Calculated properties

SiO₂(101) (α-cristobalite, 4.9 single silanols/nm²), band of the O-H stretch of hydrogen-bonded OH bonded to Si (2 modes per cell) at the reacting site before the step Hf-O-H* + ZrCl4 → Hf-O-ZrCl3* + HCl (earlier: HfCl4 binds at O-H and loses Cl as HCl, then H2O replaces the grafted group's Cl with OH, releasing HCl (three times)), 1.6 nm² surface cell; PBEsol; mean length of the stretching bonds: 1.004 Å
clean Si(001)-(2×1) surface, band of the Si-H stretch of SiH bonded to C and two Si (one mode per cell) at the reacting site after the step SiH2Cl2(g) → SiHCl2* + H* (at the two atoms of one dimer (bare Si and bare C)), 2.4 nm² surface cell; r2SCAN+rVV10 (remark: the product may have lower forms); mean length of the stretching bonds: 1.490 Å; Cartesian force constant between the bond's two atoms (along the bond): 16.2 eV/Å²